First-principles data

| Formula | Case | Functional | Remark | E<sub>a</sub> from the adsorbed reactant [eV] | Transition-state energy relative to the gas-phase reactant [eV] |
|---|---|---|---|---|---|
| surface reaction MoOF<sub>4</sub>_ads → MoOF<sub>3</sub>_ads + F_ads on Mo(110) with 10.7 × 10¹⁴ cm⁻² of preadsorbed Si | 1.12 nm² cell | r2SCAN+rVV10//rev-vdW-DF2 | the same calculation in rev-vdW-DF2 missed its lab check on clean surfaces' barriers | 0.15 | -1.06 |